Task: estimate the r2SCAN-D4//ωB97X-D3(BJ) result for the gas-phase dissociative electron attachment e⁻ + SiMeI2 → SiI2⁻ + CH3 (remark: not checked against measurements).
Answer: thermochemical threshold energy at 0 K 0.26 eV

Task: estimate the B2GP-PLYP-D3(BJ)//ωB97X-D3(BJ) result for the gas-phase dissociative ionization e⁻ + Y(vinyl)Cl2 → Y(vinyl)Cl + Cl⁺ + 2 e⁻ (remark: not checked against measurements).
Answer: thermochemical threshold energy at 0 K 18.24 eV

Task: estimate the ωB97M-V//ωB97X-D3(BJ) result for the gas-phase dissociative ionization e⁻ + GeMe(OMe)2 → GeMe(OMe)⁺ + OCH3 + 2 e⁻ (remark: not checked against measurements).
Answer: thermochemical threshold energy at 0 K 10.28 eV

Task: estimate the r2SCAN-D4//ωB97X-D3(BJ) result for the gas-phase dissociative ionization e⁻ + HfPh(OMe)3 → Hf(OMe)3 + Ph⁺ + 2 e⁻ (remark: not checked against measurements).
Answer: thermochemical threshold energy at 0 K 11.81 eV